Relaxed structures from a DFT study of Zn at the Σ7 (321)[-111] symmetric tilt grain boundary in fcc Rh

They can include metastable forms and reference structures, such as a clean host or a free molecule. Learned potentials proposed many of the starting structures, and made any amorphous part.

A periodic cell (143 Rh and 1 Zn atoms), relaxed in r2SCAN with the first 24 atoms held:
144
Lattice="8.7772 -4.1051 0 2.1943 8.2103 0 0 0 24.8754" pbc="T T T"
Rh 4.859 -0.434 0.525
Rh 2.664 3.671 0.525
Rh 9.247 3.671 0.525
Rh 2.851 1.184 0.847
Rh 9.433 1.184 0.847
Rh 7.239 5.289 0.847
Rh 9.316 -1.677 1.377
Rh 7.122 2.428 1.377
Rh 4.928 6.534 1.377
Rh 0.515 -0.152 1.903
Rh 7.097 -0.152 1.903
Rh 4.903 3.953 1.903
Rh 3.806 -0.152 22.973
Rh 1.611 3.953 22.973
Rh 8.194 3.953 22.973
Rh 6.025 -1.676 23.498
Rh 3.831 2.429 23.498
Rh 10.413 2.429 23.498
Rh 8.336 -2.921 24.029
Rh 6.142 1.184 24.029
Rh 3.947 5.289 24.029
Rh 1.568 -0.434 24.351
Rh 8.15 -0.434 24.351
Rh 5.956 3.671 24.351
Rh 7.135 -2.773 2.424
Rh 4.943 1.334 2.424
Rh 2.748 5.439 2.424
Rh 4.928 -1.33 2.947
Rh 2.734 2.777 2.945
Rh 9.315 2.775 2.946
Rh 2.734 0.146 3.414
Rh 9.315 0.143 3.411
Rh 7.12 4.246 3.41
Rh 0.549 1.615 3.934
Rh 7.13 1.616 3.934
Rh 4.938 5.721 3.94
Rh 7.135 -1.03 4.439
Rh 4.937 3.083 4.444
Rh 2.745 7.187 4.436
Rh 4.948 0.436 4.967
Rh 2.744 4.54 4.968
Rh 9.332 4.538 4.97
Rh 4.942 -2.213 5.471
Rh 2.746 1.888 5.464
Rh 9.33 1.894 5.468
Rh 9.322 -0.738 5.948
Rh 2.741 -0.739 5.953
Rh 7.127 3.362 5.954
Rh 0.557 0.742 6.493
Rh 7.126 0.734 6.481
Rh 4.939 4.85 6.498
Rh 7.134 -1.895 6.973
Rh 4.933 2.213 6.973
Rh 2.742 6.318 6.968
Rh 4.937 -0.432 7.475
Rh 2.74 3.666 7.474
Rh 9.331 3.663 7.478
Rh 2.742 1.025 7.997
Rh 9.311 1.021 8.005
Rh 7.131 5.13 8.004
Rh 9.332 -1.597 8.506
Rh 7.136 2.488 8.501
Rh 4.939 6.597 8.508
Rh 0.56 -0.138 9.038
Rh 7.144 -0.14 9.034
Rh 4.949 3.968 9.033
Zn 2.75 5.438 9.444
Rh 7.145 -2.771 9.497
Rh 4.948 1.335 9.49
Rh 4.94 -1.33 10.009
Rh 2.737 2.787 10.017
Rh 9.319 2.782 10.003
Rh 2.781 0.154 10.538
Rh 9.363 0.156 10.546
Rh 7.165 4.264 10.545
Rh 0.56 1.682 11.064
Rh 7.148 1.682 11.056
Rh 4.958 5.803 11.069
Rh 7.019 -1.197 11.604
Rh 4.828 2.914 11.589
Rh 2.651 7.01 11.576
Rh 5.024 0.431 11.911
Rh 2.85 4.545 11.887
Rh 9.419 4.528 11.912
Rh 1.721 0.435 12.958
Rh 8.303 0.433 12.959
Rh 6.109 4.535 12.963
Rh 3.734 -1.18 13.291
Rh 1.542 2.935 13.285
Rh 8.119 2.92 13.28
Rh 6.042 -2.438 13.813
Rh 3.843 1.67 13.811
Rh 1.655 5.771 13.8
Rh 6.062 0.147 14.334
Rh 3.863 4.257 14.331
Rh 10.451 4.251 14.337
Rh 8.223 -1.336 14.857
Rh 6.025 2.77 14.858
Rh 3.831 6.877 14.858
Rh 1.65 1.327 15.38
Rh 8.233 1.327 15.381
Rh 6.04 5.432 15.381
Rh 3.848 -0.144 15.845
Rh 1.653 3.961 15.844
Rh 8.237 3.96 15.845
Rh 6.033 -1.616 16.37
Rh 3.837 2.489 16.37
Rh 10.42 2.488 16.367
Rh 8.224 -3.082 16.875
Rh 6.029 1.024 16.875
Rh 3.835 5.127 16.874
Rh 1.639 -0.438 17.399
Rh 8.222 -0.437 17.4
Rh 6.028 3.667 17.401
Rh 1.639 2.209 17.902
Rh 8.223 2.208 17.902
Rh 6.028 6.313 17.902
Rh 3.843 0.738 18.385
Rh 1.649 4.843 18.385
Rh 8.231 4.843 18.386
Rh 6.026 -0.744 18.922
Rh 3.832 3.363 18.922
Rh 10.415 3.362 18.921
Rh 8.23 -2.213 19.406
Rh 6.035 1.892 19.406
Rh 3.841 5.998 19.406
Rh 1.647 0.433 19.908
Rh 8.229 0.433 19.908
Rh 6.036 4.538 19.908
Rh 3.84 -1.027 20.433
Rh 1.646 3.078 20.433
Rh 8.229 3.078 20.433
Rh 6.031 -2.493 20.938
Rh 3.837 1.612 20.939
Rh 1.643 5.717 20.939
Rh 6.021 0.14 21.465
Rh 3.827 4.245 21.465
Rh 10.41 4.245 21.465
Rh 8.218 -1.332 21.928
Rh 6.024 2.774 21.928
Rh 3.829 6.879 21.928
Rh 1.648 1.331 22.449
Rh 8.231 1.331 22.449
Rh 6.037 5.436 22.449

A slab (143 Rh and 1 Zn atoms, net moment 10.2 μB), relaxed in r2SCAN with the first 24 atoms held:
144
Lattice="8.7772 -4.1051 0 2.1943 8.2103 0 0 0 36.84" pbc="T T F"
Rh 3.808 -0.15 16.514
Rh 1.614 3.955 16.514
Rh 8.196 3.955 16.514
Rh 6.025 -1.67 17.04
Rh 3.83 2.435 17.04
Rh 10.413 2.435 17.04
Rh 8.342 -2.913 17.57
Rh 6.148 1.192 17.57
Rh 3.953 5.297 17.57
Rh 1.571 -0.426 17.893
Rh 8.153 -0.427 17.893
Rh 5.959 3.678 17.893
Rh 4.862 -0.426 18.942
Rh 2.667 3.678 18.942
Rh 9.25 3.678 18.942
Rh 2.856 1.192 19.265
Rh 9.439 1.192 19.265
Rh 7.245 5.297 19.265
Rh 9.316 -1.67 19.795
Rh 7.122 2.435 19.795
Rh 4.927 6.54 19.795
Rh 0.517 -0.15 20.321
Rh 7.099 -0.15 20.321
Rh 4.905 3.955 20.321
Rh 1.695 0.467 6.492
Rh 8.278 0.467 6.493
Rh 6.084 4.572 6.492
Rh 3.845 -1.025 6.951
Rh 1.651 3.08 6.951
Rh 8.233 3.08 6.951
Rh 6.036 -2.502 7.415
Rh 3.842 1.603 7.415
Rh 1.647 5.708 7.415
Rh 6.041 0.141 7.868
Rh 3.846 4.246 7.869
Rh 10.429 4.246 7.868
Rh 8.212 -1.348 8.345
Rh 6.018 2.757 8.345
Rh 3.824 6.862 8.345
Rh 1.634 1.313 8.911
Rh 8.217 1.313 8.911
Rh 6.023 5.418 8.911
Rh 3.848 -0.136 9.418
Rh 1.653 3.969 9.418
Rh 8.236 3.969 9.418
Rh 6.046 -1.597 9.922
Rh 3.852 2.508 9.922
Rh 10.435 2.508 9.922
Rh 8.236 -3.061 10.416
Rh 6.042 1.044 10.416
Rh 3.848 5.15 10.416
Rh 1.641 -0.427 10.938
Rh 8.224 -0.427 10.939
Rh 6.029 3.678 10.938
Rh 1.641 2.211 11.424
Rh 8.224 2.211 11.424
Rh 6.029 6.316 11.424
Rh 3.841 0.739 11.919
Rh 1.647 4.844 11.919
Rh 8.23 4.844 11.919
Rh 6.028 -0.745 12.453
Rh 3.834 3.36 12.453
Rh 10.416 3.36 12.454
Rh 8.234 -2.212 12.944
Rh 6.039 1.893 12.944
Rh 3.845 5.998 12.944
Rh 1.651 0.436 13.453
Rh 8.234 0.436 13.453
Rh 6.04 4.541 13.453
Rh 3.846 -1.023 13.973
Rh 1.651 3.083 13.972
Rh 8.234 3.082 13.973
Rh 6.037 -2.489 14.482
Rh 3.843 1.617 14.482
Rh 1.648 5.722 14.482
Rh 6.023 0.141 15.004
Rh 3.829 4.246 15.003
Rh 10.412 4.246 15.004
Rh 8.22 -1.332 15.466
Rh 6.026 2.773 15.466
Rh 3.832 6.878 15.466
Rh 1.653 1.333 15.987
Rh 8.236 1.332 15.987
Rh 6.041 5.438 15.987
Rh 7.139 -2.773 20.848
Rh 4.944 1.333 20.847
Rh 2.75 5.438 20.849
Rh 4.929 -1.332 21.368
Rh 2.735 2.774 21.369
Rh 9.319 2.773 21.369
Rh 2.732 0.14 21.832
Rh 9.315 0.139 21.831
Rh 7.12 4.247 21.831
Rh 7.134 1.618 22.35
Rh 0.552 1.616 22.354
Rh 4.942 5.723 22.356
Rh 7.139 -1.023 22.86
Rh 4.942 3.083 22.863
Rh 2.749 7.185 22.871
Rh 4.942 0.438 23.379
Rh 2.748 4.539 23.382
Rh 9.329 4.541 23.381
Rh 4.942 -2.212 23.89
Rh 2.748 1.895 23.889
Rh 9.326 1.892 23.888
Rh 2.742 -0.739 24.388
Rh 9.322 -0.743 24.386
Rh 7.123 3.359 24.382
Rh 0.549 0.743 24.917
Rh 7.131 0.742 24.91
Rh 4.938 4.846 24.918
Rh 7.128 -1.897 25.403
Rh 4.93 2.214 25.415
Rh 2.739 6.322 25.392
Rh 4.941 -0.424 25.895
Rh 2.741 3.681 25.901
Rh 9.322 3.673 25.895
Rh 2.75 1.034 26.416
Rh 9.335 1.045 26.424
Rh 7.14 5.149 26.417
Rh 9.342 -1.588 26.914
Rh 7.146 2.504 26.916
Rh 4.949 6.611 26.917
Rh 0.561 -0.142 27.42
Rh 7.127 -0.146 27.407
Rh 4.942 3.974 27.43
Rh 7.128 -2.795 27.917
Rh 4.922 1.315 27.929
Rh 2.729 5.429 27.916
Rh 4.93 -1.344 28.477
Rh 2.738 2.764 28.479
Rh 9.315 2.758 28.479
Rh 2.748 0.13 28.977
Rh 9.332 0.134 28.965
Rh 7.138 4.252 28.972
Rh 0.556 1.618 29.413
Rh 7.144 1.595 29.419
Rh 4.951 5.709 29.421
Rh 7.133 -1.031 29.881
Rh 4.98 3.066 29.873
Rh 2.748 7.214 29.879
Rh 4.992 0.455 30.339
Zn 2.823 4.55 30.328
Rh 9.372 4.578 30.336

A slab (143 Rh and 1 Zn atoms, net moment 9.2 μB), relaxed in r2SCAN with the first 24 atoms held:
144
Lattice="8.7772 -4.1051 0 2.1943 8.2103 0 0 0 36.84" pbc="T T F"
Rh 3.808 -0.15 16.514
Rh 1.614 3.955 16.514
Rh 8.196 3.955 16.514
Rh 6.025 -1.67 17.04
Rh 3.83 2.435 17.04
Rh 10.413 2.435 17.04
Rh 8.342 -2.913 17.57
Rh 6.148 1.192 17.57
Rh 3.953 5.297 17.57
Rh 1.571 -0.426 17.893
Rh 8.153 -0.427 17.893
Rh 5.959 3.678 17.893
Rh 4.862 -0.426 18.942
Rh 2.667 3.678 18.942
Rh 9.25 3.678 18.942
Rh 2.856 1.192 19.265
Rh 9.439 1.192 19.265
Rh 7.245 5.297 19.265
Rh 9.316 -1.67 19.795
Rh 7.122 2.435 19.795
Rh 4.927 6.54 19.795
Rh 0.517 -0.15 20.321
Rh 7.099 -0.15 20.321
Rh 4.905 3.955 20.321
Zn 3.926 6.014 6.012
Rh 1.673 0.44 6.472
Rh 8.276 0.463 6.492
Rh 6.084 4.563 6.476
Rh 3.868 -1.015 6.935
Rh 1.646 3.075 6.937
Rh 8.25 3.079 6.951
Rh 6.028 -2.499 7.409
Rh 3.828 1.585 7.406
Rh 1.662 5.721 7.353
Rh 6.049 0.147 7.87
Rh 3.844 4.222 7.865
Rh 10.424 4.256 7.872
Rh 8.216 -1.342 8.346
Rh 6.021 2.755 8.334
Rh 3.824 6.897 8.428
Rh 1.636 1.323 8.905
Rh 8.224 1.315 8.912
Rh 6.029 5.412 8.9
Rh 3.854 -0.132 9.421
Rh 1.656 3.974 9.401
Rh 8.237 3.967 9.414
Rh 6.047 -1.596 9.919
Rh 3.853 2.502 9.921
Rh 10.431 2.506 9.918
Rh 8.237 -3.06 10.408
Rh 6.041 1.043 10.419
Rh 3.849 5.143 10.419
Rh 8.223 -0.427 10.937
Rh 6.028 3.675 10.934
Rh 1.642 -0.422 10.952
Rh 1.641 2.213 11.427
Rh 8.223 2.213 11.424
Rh 6.029 6.314 11.416
Rh 3.846 0.737 11.928
Rh 1.647 4.845 11.912
Rh 8.229 4.844 11.917
Rh 6.029 -0.747 12.454
Rh 3.835 3.359 12.455
Rh 10.417 3.362 12.456
Rh 8.233 -2.211 12.943
Rh 6.039 1.893 12.946
Rh 3.847 5.999 12.947
Rh 8.235 0.436 13.45
Rh 1.652 0.439 13.455
Rh 6.041 4.54 13.451
Rh 3.847 -1.024 13.972
Rh 1.651 3.082 13.968
Rh 8.235 3.082 13.973
Rh 6.037 -2.489 14.481
Rh 3.842 1.615 14.483
Rh 1.648 5.72 14.48
Rh 6.024 0.14 15.005
Rh 3.83 4.246 15.002
Rh 10.413 4.245 15.001
Rh 8.222 -1.331 15.467
Rh 6.026 2.772 15.467
Rh 3.832 6.878 15.466
Rh 1.653 1.333 15.989
Rh 8.235 1.333 15.986
Rh 6.042 5.438 15.986
Rh 7.138 -2.772 20.847
Rh 4.944 1.333 20.848
Rh 2.75 5.438 20.848
Rh 4.928 -1.331 21.369
Rh 2.736 2.774 21.369
Rh 9.32 2.774 21.367
Rh 2.732 0.142 21.833
Rh 9.316 0.141 21.829
Rh 7.119 4.247 21.83
Rh 0.553 1.617 22.347
Rh 7.134 1.618 22.35
Rh 4.941 5.726 22.355
Rh 7.137 -1.023 22.858
Rh 4.942 3.084 22.863
Rh 2.749 7.183 22.874
Rh 4.943 0.437 23.381
Rh 2.747 4.538 23.386
Rh 9.331 4.54 23.379
Rh 4.941 -2.212 23.89
Rh 2.748 1.894 23.891
Rh 9.327 1.888 23.89
Rh 2.738 -0.737 24.399
Rh 9.322 -0.744 24.38
Rh 7.124 3.36 24.38
Rh 0.55 0.741 24.918
Rh 7.131 0.74 24.91
Rh 4.938 4.848 24.913
Rh 7.13 -1.897 25.401
Rh 4.933 2.216 25.412
Rh 2.739 6.317 25.407
Rh 4.942 -0.424 25.899
Rh 2.742 3.685 25.905
Rh 9.323 3.674 25.887
Rh 2.751 1.039 26.418
Rh 9.339 1.045 26.422
Rh 7.139 5.148 26.416
Rh 9.34 -1.592 26.899
Rh 7.149 2.507 26.911
Rh 4.944 6.608 26.924
Rh 0.561 -0.147 27.414
Rh 7.122 -0.148 27.407
Rh 4.936 3.978 27.423
Rh 7.124 -2.8 27.915
Rh 4.922 1.315 27.919
Rh 2.728 5.394 27.998
Rh 4.92 -1.351 28.481
Rh 2.741 2.794 28.478
Rh 9.326 2.753 28.477
Rh 9.317 0.123 28.911
Rh 2.758 0.151 28.977
Rh 7.144 4.251 28.968
Rh 0.561 1.625 29.398
Rh 7.143 1.598 29.414
Rh 4.921 5.694 29.402
Rh 4.994 3.064 29.849
Rh 2.775 7.24 29.846
Rh 7.134 -1.029 29.875
Rh 4.993 0.465 30.331
Rh 9.383 4.582 30.332

A slab (144 Rh and 1 Zn atoms, net moment 11 μB), relaxed in r2SCAN with the first 24 atoms held:
145
Lattice="8.7772 -4.1051 0 2.1943 8.2103 0 0 0 36.84" pbc="T T F"
Rh 3.808 -0.15 16.514
Rh 1.614 3.955 16.514
Rh 8.196 3.955 16.514
Rh 6.025 -1.67 17.04
Rh 3.83 2.435 17.04
Rh 10.413 2.435 17.04
Rh 8.342 -2.913 17.57
Rh 6.148 1.192 17.57
Rh 3.953 5.297 17.57
Rh 1.571 -0.426 17.893
Rh 8.153 -0.427 17.893
Rh 5.959 3.678 17.893
Rh 4.862 -0.426 18.942
Rh 2.667 3.678 18.942
Rh 9.25 3.678 18.942
Rh 2.856 1.192 19.265
Rh 9.439 1.192 19.265
Rh 7.245 5.297 19.265
Rh 9.316 -1.67 19.795
Rh 7.122 2.435 19.795
Rh 4.927 6.54 19.795
Rh 0.517 -0.15 20.321
Rh 7.099 -0.15 20.321
Rh 4.905 3.955 20.321
Rh 1.696 0.467 6.493
Rh 8.279 0.467 6.493
Rh 6.085 4.572 6.493
Rh 3.846 -1.025 6.951
Rh 1.652 3.08 6.951
Rh 8.235 3.08 6.951
Rh 6.037 -2.503 7.415
Rh 3.843 1.602 7.415
Rh 1.648 5.708 7.415
Rh 6.042 0.14 7.869
Rh 3.848 4.245 7.869
Rh 10.431 4.245 7.869
Rh 8.214 -1.349 8.345
Rh 6.019 2.757 8.345
Rh 3.825 6.862 8.345
Rh 1.635 1.313 8.911
Rh 8.218 1.313 8.911
Rh 6.024 5.418 8.911
Rh 3.849 -0.137 9.418
Rh 1.655 3.968 9.418
Rh 8.237 3.968 9.418
Rh 6.047 -1.598 9.922
Rh 3.853 2.508 9.922
Rh 10.436 2.507 9.922
Rh 8.237 -3.061 10.416
Rh 6.043 1.044 10.416
Rh 3.849 5.149 10.416
Rh 1.642 -0.428 10.938
Rh 8.225 -0.428 10.939
Rh 6.03 3.677 10.939
Rh 1.642 2.211 11.424
Rh 8.225 2.211 11.424
Rh 6.03 6.316 11.424
Rh 3.842 0.738 11.919
Rh 1.648 4.844 11.919
Rh 8.23 4.844 11.919
Rh 6.029 -0.746 12.454
Rh 3.834 3.359 12.454
Rh 10.417 3.359 12.454
Rh 8.234 -2.212 12.944
Rh 6.04 1.893 12.944
Rh 3.846 5.998 12.944
Rh 1.652 0.436 13.453
Rh 8.234 0.436 13.453
Rh 6.04 4.541 13.453
Rh 3.846 -1.023 13.972
Rh 1.652 3.082 13.972
Rh 8.235 3.082 13.973
Rh 6.037 -2.489 14.482
Rh 3.843 1.616 14.482
Rh 1.649 5.722 14.482
Rh 6.024 0.14 15.004
Rh 3.829 4.246 15.004
Rh 10.412 4.245 15.004
Rh 8.221 -1.333 15.466
Rh 6.026 2.773 15.466
Rh 3.833 6.878 15.466
Rh 1.653 1.333 15.987
Rh 8.236 1.332 15.987
Rh 6.041 5.438 15.987
Rh 7.139 -2.772 20.845
Rh 4.944 1.333 20.849
Rh 2.75 5.438 20.849
Rh 4.931 -1.331 21.368
Rh 2.735 2.773 21.368
Rh 9.318 2.773 21.37
Rh 2.733 0.14 21.831
Rh 9.315 0.141 21.833
Rh 7.122 4.245 21.834
Rh 0.551 1.615 22.352
Rh 7.134 1.615 22.355
Rh 4.941 5.721 22.354
Rh 7.137 -1.024 22.867
Rh 4.944 3.083 22.863
Rh 2.75 7.186 22.863
Rh 4.944 0.437 23.385
Rh 2.75 4.54 23.383
Rh 9.333 4.544 23.38
Rh 4.942 -2.211 23.892
Rh 2.748 1.893 23.889
Rh 9.333 1.894 23.888
Rh 2.738 -0.747 24.381
Rh 9.321 -0.746 24.38
Rh 7.125 3.362 24.379
Rh 0.555 0.737 24.907
Rh 7.134 0.739 24.923
Rh 4.938 4.844 24.918
Rh 7.127 -1.892 25.408
Rh 4.932 2.213 25.411
Rh 2.738 6.314 25.419
Rh 4.932 -0.426 25.898
Rh 2.736 3.676 25.901
Rh 9.322 3.683 25.883
Rh 2.75 1.043 26.415
Rh 9.335 1.038 26.416
Rh 7.14 5.15 26.426
Rh 9.339 -1.603 26.913
Rh 7.14 2.506 26.916
Rh 4.95 6.614 26.915
Rh 0.563 -0.132 27.414
Rh 7.142 -0.131 27.433
Rh 4.946 3.967 27.42
Rh 7.122 -2.782 27.93
Rh 4.933 1.315 27.922
Rh 2.738 5.412 27.935
Rh 9.31 2.792 28.407
Rh 4.925 -1.342 28.489
Rh 2.73 2.755 28.501
Rh 2.758 0.147 28.965
Rh 9.33 0.117 28.97
Rh 7.133 4.256 28.963
Rh 0.537 1.585 29.429
Rh 4.932 5.711 29.426
Rh 7.149 1.616 29.482
Rh 7.132 -1.03 29.898
Rh 4.959 3.079 29.883
Rh 2.771 7.195 29.9
Rh 4.986 0.463 30.343
Rh 9.353 4.544 30.362
Rh 2.792 4.563 30.359
Zn 9.412 1.908 30.822

A slab (143 Rh and 1 Zn atoms, net moment 2.4 μB), relaxed in r2SCAN with the first 24 atoms held:
144
Lattice="8.7772 -4.1051 0 2.1943 8.2103 0 0 0 36.84" pbc="T T F"
Rh 3.808 -0.15 16.514
Rh 1.614 3.955 16.514
Rh 8.196 3.955 16.514
Rh 6.025 -1.67 17.04
Rh 3.83 2.435 17.04
Rh 10.413 2.435 17.04
Rh 8.342 -2.913 17.57
Rh 6.148 1.192 17.57
Rh 3.953 5.297 17.57
Rh 1.571 -0.426 17.893
Rh 8.153 -0.427 17.893
Rh 5.959 3.678 17.893
Rh 4.862 -0.426 18.942
Rh 2.667 3.678 18.942
Rh 9.25 3.678 18.942
Rh 2.856 1.192 19.265
Rh 9.439 1.192 19.265
Rh 7.245 5.297 19.265
Rh 9.316 -1.67 19.795
Rh 7.122 2.435 19.795
Rh 4.927 6.54 19.795
Rh 0.517 -0.15 20.321
Rh 7.099 -0.15 20.321
Rh 4.905 3.955 20.321
Rh 1.695 0.467 6.492
Rh 8.278 0.467 6.493
Rh 6.084 4.572 6.492
Rh 3.845 -1.025 6.951
Rh 1.651 3.08 6.951
Rh 8.233 3.08 6.951
Rh 6.036 -2.502 7.415
Rh 3.842 1.603 7.415
Rh 1.647 5.708 7.415
Rh 6.041 0.141 7.868
Rh 3.846 4.246 7.869
Rh 10.429 4.246 7.868
Rh 8.212 -1.348 8.345
Rh 6.018 2.757 8.345
Rh 3.824 6.862 8.345
Rh 1.634 1.313 8.911
Rh 8.217 1.313 8.911
Rh 6.023 5.418 8.911
Rh 3.848 -0.136 9.418
Rh 1.653 3.969 9.418
Rh 8.236 3.969 9.418
Rh 6.046 -1.597 9.922
Rh 3.852 2.508 9.922
Rh 10.435 2.508 9.922
Rh 8.236 -3.061 10.416
Rh 6.042 1.044 10.416
Rh 3.848 5.15 10.416
Rh 1.641 -0.427 10.938
Rh 8.224 -0.427 10.939
Rh 6.029 3.678 10.938
Rh 1.641 2.211 11.424
Rh 8.224 2.211 11.424
Rh 6.029 6.316 11.424
Rh 3.841 0.739 11.919
Rh 1.647 4.844 11.919
Rh 8.23 4.844 11.919
Rh 6.028 -0.745 12.453
Rh 3.834 3.36 12.453
Rh 10.416 3.36 12.454
Rh 8.234 -2.212 12.944
Rh 6.039 1.893 12.944
Rh 3.845 5.998 12.944
Rh 1.651 0.436 13.453
Rh 8.234 0.436 13.453
Rh 6.04 4.541 13.453
Rh 3.846 -1.023 13.973
Rh 1.651 3.083 13.972
Rh 8.234 3.082 13.973
Rh 6.037 -2.489 14.482
Rh 3.843 1.617 14.482
Rh 1.648 5.722 14.482
Rh 6.023 0.141 15.004
Rh 3.829 4.246 15.003
Rh 10.412 4.246 15.004
Rh 8.22 -1.332 15.466
Rh 6.026 2.773 15.466
Rh 3.832 6.878 15.466
Rh 1.653 1.333 15.987
Rh 8.236 1.332 15.987
Rh 6.041 5.438 15.987
Rh 7.139 -2.773 20.848
Rh 4.944 1.333 20.847
Rh 2.75 5.438 20.849
Rh 4.929 -1.332 21.368
Rh 2.735 2.774 21.369
Rh 9.319 2.773 21.369
Rh 2.732 0.14 21.832
Rh 9.315 0.139 21.831
Rh 7.12 4.247 21.831
Rh 7.134 1.618 22.35
Rh 0.552 1.616 22.354
Rh 4.942 5.723 22.356
Rh 7.139 -1.023 22.86
Rh 4.942 3.083 22.863
Rh 2.749 7.185 22.871
Rh 4.942 0.438 23.379
Rh 2.748 4.539 23.382
Rh 9.329 4.541 23.381
Rh 4.942 -2.212 23.89
Rh 2.748 1.895 23.889
Rh 9.326 1.892 23.888
Rh 2.742 -0.739 24.388
Rh 9.322 -0.743 24.386
Rh 7.123 3.359 24.382
Rh 0.549 0.743 24.917
Rh 7.131 0.742 24.91
Rh 4.938 4.846 24.918
Rh 7.128 -1.897 25.403
Rh 4.93 2.214 25.415
Rh 2.739 6.322 25.392
Rh 4.941 -0.424 25.895
Rh 2.741 3.681 25.901
Rh 9.322 3.673 25.895
Rh 2.75 1.034 26.416
Rh 9.335 1.045 26.424
Rh 7.14 5.149 26.417
Rh 9.342 -1.588 26.914
Rh 7.146 2.504 26.916
Rh 4.949 6.611 26.917
Rh 0.561 -0.142 27.42
Rh 7.127 -0.146 27.407
Rh 4.942 3.974 27.43
Rh 7.128 -2.795 27.917
Rh 4.922 1.315 27.929
Rh 2.729 5.429 27.916
Rh 4.93 -1.344 28.477
Rh 2.738 2.764 28.479
Rh 9.315 2.758 28.479
Rh 2.748 0.13 28.977
Rh 9.332 0.134 28.965
Rh 7.138 4.252 28.972
Rh 0.556 1.618 29.413
Rh 7.144 1.595 29.419
Rh 4.951 5.709 29.421
Rh 7.133 -1.031 29.881
Rh 4.98 3.066 29.873
Rh 2.748 7.214 29.879
Rh 4.992 0.455 30.339
Zn 2.823 4.55 30.328
Rh 9.372 4.578 30.336

A slab (143 Rh and 1 Zn atoms, net moment 0.1 μB), relaxed in r2SCAN with the first 24 atoms held:
144
Lattice="8.7772 -4.1051 0 2.1943 8.2103 0 0 0 36.84" pbc="T T F"
Rh 3.808 -0.15 16.514
Rh 1.614 3.955 16.514
Rh 8.196 3.955 16.514
Rh 6.025 -1.67 17.04
Rh 3.83 2.435 17.04
Rh 10.413 2.435 17.04
Rh 8.342 -2.913 17.57
Rh 6.148 1.192 17.57
Rh 3.953 5.297 17.57
Rh 1.571 -0.426 17.893
Rh 8.153 -0.427 17.893
Rh 5.959 3.678 17.893
Rh 4.862 -0.426 18.942
Rh 2.667 3.678 18.942
Rh 9.25 3.678 18.942
Rh 2.856 1.192 19.265
Rh 9.439 1.192 19.265
Rh 7.245 5.297 19.265
Rh 9.316 -1.67 19.795
Rh 7.122 2.435 19.795
Rh 4.927 6.54 19.795
Rh 0.517 -0.15 20.321
Rh 7.099 -0.15 20.321
Rh 4.905 3.955 20.321
Zn 3.926 6.014 6.012
Rh 1.673 0.44 6.472
Rh 8.276 0.463 6.492
Rh 6.084 4.563 6.476
Rh 3.868 -1.015 6.935
Rh 1.646 3.075 6.937
Rh 8.25 3.079 6.951
Rh 6.028 -2.499 7.409
Rh 3.828 1.585 7.406
Rh 1.662 5.721 7.353
Rh 6.049 0.147 7.87
Rh 3.844 4.222 7.865
Rh 10.424 4.256 7.872
Rh 8.216 -1.342 8.346
Rh 6.021 2.755 8.334
Rh 3.824 6.897 8.428
Rh 1.636 1.323 8.905
Rh 8.224 1.315 8.912
Rh 6.029 5.412 8.9
Rh 3.854 -0.132 9.421
Rh 1.656 3.974 9.401
Rh 8.237 3.967 9.414
Rh 6.047 -1.596 9.919
Rh 3.853 2.502 9.921
Rh 10.431 2.506 9.918
Rh 8.237 -3.06 10.408
Rh 6.041 1.043 10.419
Rh 3.849 5.143 10.419
Rh 8.223 -0.427 10.937
Rh 6.028 3.675 10.934
Rh 1.642 -0.422 10.952
Rh 1.641 2.213 11.427
Rh 8.223 2.213 11.424
Rh 6.029 6.314 11.416
Rh 3.846 0.737 11.928
Rh 1.647 4.845 11.912
Rh 8.229 4.844 11.917
Rh 6.029 -0.747 12.454
Rh 3.835 3.359 12.455
Rh 10.417 3.362 12.456
Rh 8.233 -2.211 12.943
Rh 6.039 1.893 12.946
Rh 3.847 5.999 12.947
Rh 8.235 0.436 13.45
Rh 1.652 0.439 13.455
Rh 6.041 4.54 13.451
Rh 3.847 -1.024 13.972
Rh 1.651 3.082 13.968
Rh 8.235 3.082 13.973
Rh 6.037 -2.489 14.481
Rh 3.842 1.615 14.483
Rh 1.648 5.72 14.48
Rh 6.024 0.14 15.005
Rh 3.83 4.246 15.002
Rh 10.413 4.245 15.001
Rh 8.222 -1.331 15.467
Rh 6.026 2.772 15.467
Rh 3.832 6.878 15.466
Rh 1.653 1.333 15.989
Rh 8.235 1.333 15.986
Rh 6.042 5.438 15.986
Rh 7.138 -2.772 20.847
Rh 4.944 1.333 20.848
Rh 2.75 5.438 20.848
Rh 4.928 -1.331 21.369
Rh 2.736 2.774 21.369
Rh 9.32 2.774 21.367
Rh 2.732 0.142 21.833
Rh 9.316 0.141 21.829
Rh 7.119 4.247 21.83
Rh 0.553 1.617 22.347
Rh 7.134 1.618 22.35
Rh 4.941 5.726 22.355
Rh 7.137 -1.023 22.858
Rh 4.942 3.084 22.863
Rh 2.749 7.183 22.874
Rh 4.943 0.437 23.381
Rh 2.747 4.538 23.386
Rh 9.331 4.54 23.379
Rh 4.941 -2.212 23.89
Rh 2.748 1.894 23.891
Rh 9.327 1.888 23.89
Rh 2.738 -0.737 24.399
Rh 9.322 -0.744 24.38
Rh 7.124 3.36 24.38
Rh 0.55 0.741 24.918
Rh 7.131 0.74 24.91
Rh 4.938 4.848 24.913
Rh 7.13 -1.897 25.401
Rh 4.933 2.216 25.412
Rh 2.739 6.317 25.407
Rh 4.942 -0.424 25.899
Rh 2.742 3.685 25.905
Rh 9.323 3.674 25.887
Rh 2.751 1.039 26.418
Rh 9.339 1.045 26.422
Rh 7.139 5.148 26.416
Rh 9.34 -1.592 26.899
Rh 7.149 2.507 26.911
Rh 4.944 6.608 26.924
Rh 0.561 -0.147 27.414
Rh 7.122 -0.148 27.407
Rh 4.936 3.978 27.423
Rh 7.124 -2.8 27.915
Rh 4.922 1.315 27.919
Rh 2.728 5.394 27.998
Rh 4.92 -1.351 28.481
Rh 2.741 2.794 28.478
Rh 9.326 2.753 28.477
Rh 9.317 0.123 28.911
Rh 2.758 0.151 28.977
Rh 7.144 4.251 28.968
Rh 0.561 1.625 29.398
Rh 7.143 1.598 29.414
Rh 4.921 5.694 29.402
Rh 4.994 3.064 29.849
Rh 2.775 7.24 29.846
Rh 7.134 -1.029 29.875
Rh 4.993 0.465 30.331
Rh 9.383 4.582 30.332
